Calculated properties

V_O–NH complex near the o-Hf0.5Zr0.5O2(100)/a-SiO2 interface, in o-Hf0.5Zr0.5O2, 0.3 Å away from interface 1 by DFT (r2SCAN) (remark: one site in one model; the passivant doesn't stay bonded at the defect; includes a wider rearrangement of the stack; its depth differs with its charge; not checked against measurements) => binding energy (positive if bound) relative to a free NH radical (Fermi level at the VBM of orthorhombic Hf0.5Zr0.5O2) 5.10 eV
O vacancy complexed with NH near the amorphous HfO2/monolayer WS2 interface, z = 1.1 Å into amorphous HfO2, with z = 0 at interface 1 by HSE06+D3(BJ) (remark: one site in one model; not checked against measurements) => binding energy (positive if bound) relative to a free NH radical (charge +1 before and after) 4.56 eV
O vacancy with added NH near the interface of SiO2 on the polar faces of 4H-SiC (model 3), 0.8 Å into a-SiO2 from interface 1 (a-SiO2 on Si-face (0001) 4H-SiC) by HISS (remark: one site in one model; not checked against measurements) => binding energy (positive if bound) relative to a free NH radical (charge 0 before and after) 5.32 eV, binding energy (positive if bound) relative to a free NH radical (Fermi level at the VBM of 4H-SiC) 5.25 eV, binding energy (positive if bound) relative to a free NH radical (Fermi level at mid-gap of 4H-SiC) 5.32 eV, binding energy (positive if bound) relative to a free NH radical (Fermi level at the CBM of 4H-SiC) 5.32 eV